Simulation summary

Task: estimate the r2SCAN+rVV10 result for H2O adsorbed on a full inhibitor layer of aniline (bound by aniline + OH* → C6H6N* + H2O; 4.5 per nm²) on amorphous Al2O3 with 7.2 OH per nm² (1.11 nm² cell) (remark: one patch of a glass that a learned potential made; the slab has a lower form).
Answer: shortest distance from the molecule's O to the surface's Al 1.93 Å and net Bader charge of the adsorbed molecule -0.07 e